Relaxed structures from a DFT study of these cases:
- bis(ethylcyclopentadienyl)ruthenium adsorbed on a full inhibitor layer of (tert-butyl)(dimethylamino)dimethylsilane (bound by SiMe2(tBu)(NMe2) + H* → SiC6H15* + C2H7N; 2.1 per nm²) on amorphous SiO2 with 4.1 OH per nm²
- the reaction O-H* + Ru(EtCp)2 → O-Ru(EtCp)* + EtCpH (Ru(EtCp)2 = bis(ethylcyclopentadienyl)ruthenium) at a full inhibitor layer of (tert-butyl)(dimethylamino)dimethylsilane (bound by SiMe2(tBu)(NMe2) + H* → SiC6H15* + C2H7N; 2.1 per nm²) on amorphous SiO2 with 4.1 OH per nm²
- the reaction O-[C6H15Si]* + Ru(EtCp)2 → O-Ru(EtCp)* + [C6H15Si]EtCp (Ru(EtCp)2 = bis(ethylcyclopentadienyl)ruthenium) at a full inhibitor layer of (tert-butyl)(dimethylamino)dimethylsilane (bound by SiMe2(tBu)(NMe2) + H* → SiC6H15* + C2H7N; 2.1 per nm²) on amorphous SiO2 with 4.1 OH per nm²
- bis(ethylcyclopentadienyl)ruthenium adsorbed on a full inhibitor layer of (tert-butyl)(dimethylamino)dimethylsilane (bound by SiMe2(tBu)(NMe2) + H* → SiC6H15* + C2H7N; 2.1 per nm²), less one molecule per cell, on amorphous SiO2 with 4.1 OH per nm²
- the reaction O-H* + Ru(EtCp)2 → O-Ru(EtCp)* + EtCpH (Ru(EtCp)2 = bis(ethylcyclopentadienyl)ruthenium) at a full inhibitor layer of (tert-butyl)(dimethylamino)dimethylsilane (bound by SiMe2(tBu)(NMe2) + H* → SiC6H15* + C2H7N; 2.1 per nm²), less one molecule per cell, on amorphous SiO2 with 4.1 OH per nm²
- the reaction O-[C6H15Si]* + Ru(EtCp)2 → O-Ru(EtCp)* + [C6H15Si]EtCp (Ru(EtCp)2 = bis(ethylcyclopentadienyl)ruthenium) at a full inhibitor layer of (tert-butyl)(dimethylamino)dimethylsilane (bound by SiMe2(tBu)(NMe2) + H* → SiC6H15* + C2H7N; 2.1 per nm²), less one molecule per cell, on amorphous SiO2 with 4.1 OH per nm²

They can include metastable forms and reference structures, such as a clean host or a free molecule. Learned potentials proposed many of the starting structures, and made any amorphous part.

A slab (C26H58O60RuSi31), relaxed in r2SCAN+rVV10 with the first 34 atoms held:
176
Lattice="12.0481 0 0 -0.1842 12.0409 0 0 0 30" pbc="T T F"
H 6.495 8.504 6
H 1.397 2.37 6.221
H 5.891 4.253 6.189
H 11.44 11.547 6.236
O 0.269 11.591 6.618
O 0.771 2.226 6.933
O 8.161 3.645 7.092
H 10.633 4.226 7.212
Si 6.606 3.958 7.436
Si 6.571 8.685 7.449
Si 0.771 0.764 7.654
O 7.192 10.182 7.744
H 2.94 4.14 7.884
Si 9.444 3.98 8.027
O 5.941 2.668 8.148
O 7.549 7.546 8.092
O 5.076 8.57 8.086
O 2.237 0.405 8.21
O 6.488 5.182 8.481
O 9.145 0.083 8.704
O 11.695 0.874 8.784
O 9.067 5.368 8.81
O 3.884 10.753 8.875
O 9.703 2.679 8.951
Si 7.654 6.183 8.968
Si 7.948 10.878 9.001
Si 3.326 0.06 9.346
Si 10.2 1.178 9.301
Si 4.285 9.267 9.312
O 8.806 9.659 9.647
O 2.968 8.441 9.835
O 6.863 11.426 10.101
O 5.329 9.28 10.562
O 2.308 11.819 10.685
Si 3.016 4.29 9.328
O 3.038 5.888 9.441
O 4.475 1.16 9.66
Si 5.367 2.513 9.668
O 4.381 3.739 9.994
O 1.803 3.588 10.147
O 7.327 6.427 10.54
Si 2.863 7.012 10.555
O 6.538 2.626 10.8
O 10.332 1.093 10.906
O 1.416 6.762 11.242
Si 9.154 9.461 11.231
O 10.628 10.001 11.538
O 11.738 3.254 11.571
O 4.137 7.026 11.57
Si 1.306 3.302 11.667
Si 7.073 11.517 11.693
O 9.051 3.178 11.781
O 8.972 7.958 11.757
Si 10.453 2.349 11.937
Si 4.969 8.392 11.912
Si 7.607 2.463 12.011
Si 7.646 7.043 12.005
Si 1.963 0.274 12.119
O 7.929 0.876 12.087
O 8.114 10.355 12.11
O 1.952 1.905 12.216
O 0.271 11.812 12.33
O 6.399 7.975 12.519
O 1.733 4.56 12.629
O 5.757 11.369 12.619
Si 1.194 6.102 12.71
Si 11.387 10.602 12.828
O 3.993 9.248 12.874
O 7.903 5.968 13.165
O 2.668 11.569 13.247
O 11.731 6.115 13.282
O 10.707 1.813 13.431
O 0.229 9.368 13.382
O 7.112 2.845 13.511
O 1.963 7.177 13.675
Si 3.329 10.262 13.945
O 10.348 11.248 13.916
H 7.705 10.142 14.032
Si 1.152 8.436 14.345
Si 5.859 11.369 14.263
Si 10.25 0.715 14.527
O 9.731 6.95 14.73
O 7.105 10.456 14.721
O 6.122 0.831 14.808
O 8.698 1.04 14.844
Si 7.328 1.899 14.827
Si 8.354 6.054 14.753
Si 11.258 6.479 14.82
O 2.29 9.446 14.89
O 4.491 10.817 14.9
H 1.903 0.981 15.016
O 8.869 4.553 15.198
H 5.551 8.639 15.328
O 0.13 7.722 15.379
O 7.279 6.642 15.745
H 8.254 4.095 15.794
H 10.719 4.626 15.794
O 11.483 5.228 15.82
H 9.68 9.149 15.84
O 11.043 0.881 15.901
H 3.567 7.134 15.911
C 1.786 1.368 16.029
H 1.684 2.455 15.957
H 4.203 3.142 16.003
H 0.167 10.327 16.108
O 7.159 2.719 16.212
H 4.966 6.181 16.333
C 5.318 8.305 16.325
H 2.712 1.148 16.565
C 4.444 7.112 16.573
C 9.239 9.081 16.822
Si 0.311 0.61 16.868
H 7.982 10.931 16.902
C 4.52 3.437 17.006
H 4.671 4.514 17.007
H 2.013 5.556 17.028
H 5.017 0.319 17.068
Ru 7.373 8.165 17.144
C 0.299 10.81 17.076
C 8.32 10.033 17.393
Si 6.068 2.54 17.483
C 5.354 9.09 17.477
H 5.548 10.151 17.508
H 1.278 10.512 17.458
H 10.426 2.724 17.711
H 3.702 3.213 17.693
H -0.027 3.473 17.673
H 10.078 7.171 17.655
H 11.578 10.405 17.735
C 5.684 0.747 17.816
H 1.293 6.982 17.766
C 9.453 8.045 17.776
H 6.595 0.146 17.853
H 8.53 4.307 17.964
C 1.827 6.054 17.981
C 4.04 7.259 18.017
H 7.08 5.291 18.179
C 11.367 2.822 18.258
C 12.008 1.455 18.521
C 4.583 8.392 18.51
C 7.701 4.518 18.643
H 1.166 5.408 18.562
C 3.129 6.323 18.736
C 7.969 9.568 18.692
H 10.17 0.288 18.807
H 5.198 0.66 18.793
H 8.597 1.87 18.812
H 1.938 2.349 18.773
H 3.63 5.363 18.903
C 8.634 8.323 18.923
C 6.918 3.256 19.003
H 11.151 3.332 19.206
C 1.272 1.654 19.291
C 11.067 0.582 19.36
H 1.811 0.713 19.436
H 7.282 10.044 19.375
H 4.449 8.756 19.523
C 7.892 2.218 19.57
H 8.13 4.939 19.557
H 2.914 6.733 19.728
H 11.378 11.706 19.69
H 5.233 4.426 19.754
H 7.374 1.344 19.972
H 9.091 6.585 20.034
C 5.873 3.6 20.07
H 6.567 6.866 20.143
C 8.62 7.554 20.201
H 10.741 1.125 20.255
H 1.068 2.073 20.284
H 5.231 2.749 20.316
H 8.481 2.658 20.383
C 7.241 7.383 20.826
H 9.274 8.089 20.902
H 6.373 3.91 20.996
H 6.792 8.349 21.064
H 7.307 6.811 21.753

A slab (C19H48O60RuSi31), relaxed in r2SCAN+rVV10 with the first 34 atoms held:
159
Lattice="12.0481 0 0 -0.1842 12.0409 0 0 0 30" pbc="T T F"
H 6.495 8.504 6
H 1.397 2.37 6.221
H 5.891 4.253 6.189
H 11.44 11.547 6.235
O 0.269 11.591 6.618
O 0.771 2.226 6.933
O 8.161 3.645 7.092
H 10.633 4.226 7.212
Si 6.606 3.958 7.436
Si 6.571 8.685 7.449
Si 0.771 0.764 7.654
O 7.192 10.182 7.744
H 2.94 4.14 7.884
Si 9.444 3.98 8.027
O 5.941 2.668 8.148
O 7.549 7.546 8.092
O 5.076 8.57 8.086
O 2.237 0.405 8.21
O 6.488 5.182 8.481
O 9.145 0.083 8.704
O 11.695 0.874 8.784
O 9.067 5.368 8.81
O 3.884 10.753 8.875
O 9.703 2.679 8.951
Si 7.654 6.183 8.968
Si 7.948 10.878 9.001
Si 3.326 0.06 9.346
Si 10.2 1.178 9.301
Si 4.285 9.267 9.312
O 8.806 9.659 9.647
O 2.968 8.441 9.835
O 6.863 11.426 10.101
O 5.329 9.28 10.562
O 2.308 11.819 10.685
Si 3.032 4.293 9.331
O 3.043 5.89 9.46
O 4.475 1.159 9.66
Si 5.376 2.505 9.675
O 4.399 3.74 9.995
O 1.819 3.594 10.15
O 7.3 6.414 10.535
Si 2.853 7.017 10.57
O 6.532 2.58 10.833
O 10.341 1.1 10.903
Si 9.184 9.445 11.215
O 1.408 6.771 11.261
O 11.722 3.29 11.519
O 10.66 9.98 11.51
O 4.131 7.036 11.586
Si 1.289 3.32 11.659
O 8.996 7.928 11.7
Si 7.109 11.47 11.702
O 9.036 3.157 11.819
Si 10.466 2.361 11.923
Si 4.959 8.404 11.91
Si 7.613 2.395 12.036
Si 7.65 7.059 11.973
Si 1.97 0.284 12.122
O 7.98 0.823 12.087
O 8.14 10.31 12.093
O 1.926 1.917 12.211
O 0.297 11.784 12.328
O 6.413 8.018 12.49
O 1.697 4.571 12.637
Si 1.173 6.12 12.738
O 5.835 11.318 12.698
Si 11.398 10.58 12.814
O 3.992 9.274 12.866
O 7.9 6.03 13.177
O 11.717 6.15 13.334
O 2.704 11.621 13.263
O 10.793 1.833 13.403
O 0.228 9.341 13.37
O 7.118 2.689 13.559
O 1.968 7.185 13.689
Si 3.326 10.284 13.944
O 10.351 11.258 13.865
H 7.071 9.263 14.065
Si 5.931 11.192 14.332
Si 1.155 8.444 14.359
Si 10.413 0.719 14.514
Si 8.243 6.466 14.741
O 9.718 7.176 14.706
O 7.036 10.026 14.676
Si 11.198 6.579 14.845
Si 7.456 1.812 14.906
O 2.278 9.479 14.88
O 4.497 10.781 14.928
O 6.458 0.548 15.008
O 8.922 1.145 14.99
H 1.922 2.349 14.99
O 7.182 7.482 15.316
H 4.725 4.471 15.377
O 0.156 7.745 15.42
H 0.698 3.47 15.607
O 8.534 5.09 15.576
H 7.881 4.388 15.711
O 11.39 0.78 15.766
C 1.419 2.702 15.896
O 11.252 5.317 15.851
H 10.369 4.924 15.967
H 4.205 1.555 16.179
O 7.158 2.774 16.165
H 2.213 11.746 16.218
C 5.054 4.679 16.4
H 5.724 5.542 16.359
H 2.173 3.179 16.524
H 4.23 7.919 16.539
Ru 7.147 9.058 16.617
Si 0.565 1.29 16.755
H 4.167 4.977 16.965
C 1.506 11.872 17.038
Si 5.838 3.162 17.14
H 0.931 10.947 17.126
C 4.64 1.742 17.162
H 10.04 2.637 17.428
H 5.118 0.819 17.492
C 3.844 8.101 17.544
H 3.457 9.121 17.571
H 3.005 7.425 17.716
H 7.71 11.67 17.682
H 11.297 3.833 17.785
H 5.181 10.725 17.799
H 3.82 1.963 17.851
C 6.08 10.176 18.039
C 7.412 10.673 17.973
H 2.095 11.988 17.95
C 10.81 2.928 18.151
H 8.396 4.384 18.194
H 10.327 0.205 18.306
C 8.295 9.584 18.279
H 9.375 9.628 18.265
C 11.817 1.801 18.389
H 7.08 5.526 18.429
C 6.123 8.776 18.411
H 5.28 6.845 18.55
C 4.938 7.882 18.586
C 7.503 8.426 18.589
H 8.046 1.891 18.722
C 7.535 4.615 18.823
C 6.53 3.46 18.867
H 7.883 7.458 18.874
C 11.089 0.591 18.989
H 1.373 3.166 18.98
H 10.3 3.179 19.089
H 11.593 11.816 19.222
C 7.228 2.194 19.378
C 0.842 2.292 19.368
H 6.536 1.353 19.47
H 4.848 4.722 19.491
H 1.58 1.517 19.593
H 4.53 8.036 19.593
C 5.38 3.823 19.815
H 7.907 4.832 19.832
H 10.584 0.876 19.919
H 4.65 3.014 19.903
H 0.38 2.587 20.317
H 7.657 2.376 20.371
H 5.772 4.02 20.818

A slab (C26H58O60RuSi31), relaxed in r2SCAN+rVV10 with the first 34 atoms held:
176
Lattice="12.0481 0 0 -0.1842 12.0409 0 0 0 30" pbc="T T F"
H 6.495 8.504 6
H 1.397 2.37 6.221
H 5.891 4.253 6.189
H 11.44 11.547 6.236
O 0.269 11.591 6.618
O 0.771 2.226 6.933
O 8.161 3.645 7.092
H 10.633 4.226 7.212
Si 6.606 3.958 7.436
Si 6.571 8.685 7.449
Si 0.771 0.764 7.654
O 7.192 10.182 7.744
H 2.94 4.14 7.884
Si 9.444 3.98 8.027
O 5.941 2.668 8.148
O 7.549 7.546 8.092
O 5.076 8.57 8.086
O 2.237 0.405 8.21
O 6.488 5.182 8.481
O 9.145 0.083 8.704
O 11.695 0.874 8.784
O 9.067 5.368 8.81
O 3.884 10.753 8.875
O 9.703 2.679 8.951
Si 7.654 6.183 8.968
Si 7.948 10.878 9.001
Si 3.326 0.06 9.346
Si 10.2 1.178 9.301
Si 4.285 9.267 9.312
O 8.806 9.659 9.647
O 2.968 8.441 9.835
O 6.863 11.426 10.101
O 5.329 9.28 10.562
O 2.308 11.819 10.685
Si 3.004 4.31 9.337
O 2.964 5.901 9.502
O 4.466 1.171 9.664
Si 5.361 2.523 9.668
O 4.382 3.76 9.982
O 1.803 3.602 10.168
O 7.305 6.471 10.51
Si 2.822 7.037 10.615
O 6.527 2.63 10.81
O 10.341 1.1 10.904
Si 9.201 9.477 11.21
O 1.397 6.799 11.374
O 10.685 10.032 11.432
O 11.751 3.272 11.585
O 4.126 7.041 11.597
Si 1.318 3.335 11.692
O 9.017 7.969 11.733
Si 7.108 11.498 11.7
O 9.054 3.174 11.758
Si 10.464 2.362 11.93
Si 4.99 8.393 11.918
Si 7.613 2.461 12.008
Si 7.686 7.06 11.956
Si 2.016 0.323 12.125
O 7.93 0.875 12.088
O 8.18 10.364 12.102
O 2.015 1.954 12.229
O 0.305 11.916 12.321
O 6.426 7.945 12.519
O 1.725 4.582 12.681
Si 11.443 10.652 12.714
O 5.851 11.284 12.69
Si 1.178 6.118 12.855
O 4.013 9.269 12.864
O 8.021 5.876 12.981
O 0.408 9.459 13.136
O 2.755 11.649 13.256
O 10.734 1.802 13.411
O 7.142 2.849 13.515
O 11.787 6.059 13.6
O 1.965 7.221 13.785
O 10.343 11.219 13.789
Si 3.401 10.315 13.932
H 7.864 10.11 14.237
Si 1.167 8.576 14.261
Si 5.978 11.306 14.337
Si 10.286 0.667 14.464
Si 8.621 5.756 14.485
O 9.412 4.332 14.644
O 9.645 7.002 14.724
O 6.238 0.792 14.818
O 8.78 1.088 14.897
Si 7.391 1.925 14.851
O 2.312 9.545 14.862
O 7.197 10.398 14.87
O 4.579 10.76 14.93
H 1.543 2.217 15.002
Si 11.221 6.699 15.048
H 4.291 3.468 15.066
O -0.007 8.112 15.249
H 10.031 4.335 15.391
O 7.417 5.844 15.57
H 5.03 4.945 15.69
O 11.179 0.668 15.779
H 0.633 3.412 15.934
H 7.143 4.963 15.852
C 1.246 2.509 16.014
C 4.566 4 15.981
H 1.934 5.666 15.996
H 1.944 11.553 16.125
O 7.107 2.793 16.192
O 11.351 5.825 16.37
H 4.376 0.886 16.484
H 3.646 4.242 16.51
H 2.163 2.75 16.551
Si 0.346 1.083 16.796
H 2.747 8.036 16.907
Si 5.661 2.937 17.045
C 2.013 5.944 17.035
H 10.786 9.126 17.001
C 1.319 11.691 17.005
H 0.785 10.752 17.175
H 9.362 6.89 17.346
C 4.859 1.284 17.375
H 9.935 2.561 17.456
C 2.422 7.201 17.511
H 5.579 0.537 17.717
H 1.991 11.868 17.847
C 10.784 8.469 17.858
H 9.872 0.109 18.027
H 11.232 3.613 18.036
H 7.441 5.278 18.002
H 5.761 5.804 18.009
H 1.324 4.084 18.098
C 1.652 5.106 18.149
Ru 0.276 6.777 18.126
H 4.098 1.394 18.152
C 9.674 7.503 18.192
C 10.667 2.703 18.259
C 11.543 1.462 18.433
C 6.498 5.2 18.545
H 2.637 9.914 18.507
H 8.774 8.017 18.573
H 4.242 9.212 18.643
C 6.034 3.751 18.716
C 10.629 0.283 18.796
H 8.022 2.869 18.858
C 2.301 7.186 18.941
H 11.004 11.395 18.931
C 11.606 8.645 18.978
H 3.935 4.276 19.053
H 0.285 9.431 19.129
H 10.11 2.875 19.183
H 9.414 4.834 19.182
C 3.345 9.473 19.208
C 1.835 5.881 19.322
C 10.389 6.706 19.265
H 1.222 2.465 19.367
C 7.106 2.936 19.444
H 6.648 5.658 19.53
C 0.5 1.668 19.57
C 4.755 3.764 19.562
H 10.108 0.495 19.738
H 6.766 1.917 19.65
H 1.07 0.756 19.769
H 4.419 2.759 19.825
C 9.752 5.54 19.942
C 11.358 7.551 19.869
C 2.754 8.25 19.894
H 3.618 10.235 19.939
H 1.679 5.544 20.337
H 7.354 3.403 20.406
H 8.835 5.897 20.432
H -0.025 1.933 20.496
H 4.942 4.302 20.5
H 11.545 4.469 20.503
H 3.506 7.798 20.551
H 1.93 8.541 20.554
H 11.838 7.397 20.824
C 10.626 4.833 20.966
H 10.106 3.975 21.395
H 10.897 5.496 21.791

A slab (C19H48O60RuSi31), relaxed in r2SCAN+rVV10 with the first 34 atoms held:
159
Lattice="12.0481 0 0 -0.1842 12.0409 0 0 0 30" pbc="T T F"
H 6.495 8.504 6
H 1.397 2.37 6.221
H 5.891 4.253 6.189
H 11.44 11.547 6.235
O 0.269 11.591 6.618
O 0.771 2.226 6.933
O 8.161 3.645 7.092
H 10.633 4.226 7.212
Si 6.606 3.958 7.436
Si 6.571 8.685 7.449
Si 0.771 0.764 7.654
O 7.192 10.182 7.744
H 2.94 4.14 7.884
Si 9.444 3.98 8.027
O 5.941 2.668 8.148
O 7.549 7.546 8.092
O 5.076 8.57 8.086
O 2.237 0.405 8.21
O 6.488 5.182 8.481
O 9.145 0.083 8.704
O 11.695 0.874 8.784
O 9.067 5.368 8.81
O 3.884 10.753 8.875
O 9.703 2.679 8.951
Si 7.654 6.183 8.968
Si 7.948 10.878 9.001
Si 3.326 0.06 9.346
Si 10.2 1.178 9.301
Si 4.285 9.267 9.312
O 8.806 9.659 9.647
O 2.968 8.441 9.835
O 6.863 11.426 10.101
O 5.329 9.28 10.562
O 2.308 11.819 10.685
Si 3.015 4.296 9.331
O 3.022 5.892 9.46
O 4.469 1.162 9.659
Si 5.362 2.513 9.664
O 4.382 3.743 9.99
O 1.806 3.603 10.163
O 7.293 6.47 10.507
Si 2.863 7.021 10.572
O 6.531 2.609 10.792
O 10.338 1.093 10.904
Si 9.181 9.471 11.22
O 1.421 6.791 11.28
O 11.727 3.272 11.55
O 10.656 10.019 11.512
O 4.142 7.03 11.581
O 9.034 3.17 11.749
Si 1.292 3.316 11.675
O 9.002 7.96 11.735
Si 7.089 11.497 11.704
Si 10.445 2.364 11.921
Si 4.987 8.391 11.919
Si 7.599 2.449 12.002
Si 7.67 7.054 11.955
Si 1.994 0.285 12.135
O 7.93 0.867 12.096
O 8.145 10.349 12.104
O 1.953 1.92 12.22
O 0.309 11.814 12.377
O 6.419 7.944 12.524
O 1.686 4.578 12.654
Si 1.165 6.125 12.739
O 5.825 11.308 12.694
Si 11.369 10.633 12.826
O 4 9.246 12.873
O 7.997 5.865 12.974
O 11.687 6.168 13.294
O 2.74 11.612 13.261
O 10.723 1.829 13.407
O 0.183 9.382 13.399
O 7.084 2.849 13.487
O 1.913 7.195 13.731
O 10.278 11.281 13.858
Si 3.382 10.282 13.95
H 7.879 10.197 14.251
Si 5.947 11.325 14.345
Si 1.141 8.498 14.354
Si 10.254 0.747 14.509
Si 8.563 5.686 14.482
O 9.342 4.255 14.592
O 6.199 0.807 14.843
Si 11.213 6.505 14.831
O 9.644 6.886 14.763
O 8.741 1.166 14.919
Si 7.328 1.966 14.85
O 2.289 9.498 14.876
O 7.172 10.42 14.866
O 4.559 10.749 14.937
H 1.797 2.171 15.112
H 10.044 4.225 15.263
H 4.395 4.129 15.352
O 0.072 7.822 15.41
O 7.36 5.795 15.551
O 11.162 0.808 15.812
H 0.809 3.434 15.87
H 7.098 4.917 15.857
O 11.584 5.423 15.941
C 1.377 2.52 16.061
O 7.022 2.889 16.142
C 4.614 4.394 16.391
H 5.056 5.392 16.387
H 1.921 11.541 16.387
H 4.212 1.233 16.492
H 2.22 2.778 16.706
Si 0.34 1.194 16.842
H 3.654 4.461 16.906
H 0.499 10.809 17.122
C 1.15 11.686 17.145
Si 5.705 3.095 17.172
Ru 0.592 6.64 17.242
C 4.759 1.506 17.394
H 9.826 2.623 17.438
H 5.415 0.67 17.646
H 9.956 8.185 17.617
H 11.144 3.78 17.67
H 3.277 7.355 17.938
H 8.254 4.521 18.026
C 10.623 2.932 18.122
H 1.653 11.711 18.115
H 4.035 1.619 18.207
H 6.953 5.696 18.219
H 10.857 9.589 18.191
H 10.002 0.24 18.353
C 11.566 1.767 18.439
C 2.315 7.121 18.369
C 10.206 8.771 18.503
H 1.327 9.117 18.478
H 2.392 4.884 18.608
C 7.412 4.807 18.658
C 1.838 5.804 18.712
C 1.285 8.055 18.669
C 6.408 3.661 18.833
H 7.89 2.05 18.881
H 9.285 9.207 18.892
C 10.759 0.615 19.049
H 1.19 3.04 19.039
H 10.139 3.286 19.041
C 0.512 5.934 19.212
C 0.144 7.331 19.16
H 4.777 5.041 19.306
H 11.216 11.817 19.333
C 0.583 2.224 19.44
C 7.104 2.474 19.51
H 11.917 5.133 19.543
H 7.815 5.093 19.638
C 10.869 7.898 19.565
H 1.258 1.41 19.721
C 5.254 4.148 19.72
H 6.399 1.676 19.754
H 10.203 7.07 19.823
H 4.483 3.384 19.86
H 10.24 0.954 19.954
H 0.112 2.587 20.361
H 7.573 2.797 20.448
H 11.012 8.481 20.483
H 5.632 4.412 20.714
